DFT results

| compound | system | theory | remark | result |
|---|---|---|---|---|
| gas-phase reaction Mg(tBu)2 → Mg(tBu) + tBu | - | CCSD(T)//PBE0-D3(BJ) | not checked against measurements | reaction enthalpy for bond cleavage at 298 K 198.2 kJ mol⁻¹ |
| gas-phase reaction GaCl2(acac) → GaCl(acac) + Cl | acac: acetylacetonato | PBE0-D3(BJ) | not checked against measurements | reaction enthalpy for bond cleavage at 298 K 432.9 kJ mol⁻¹; reaction entropy at 298 K and 1 bar 146 J/(mol K) |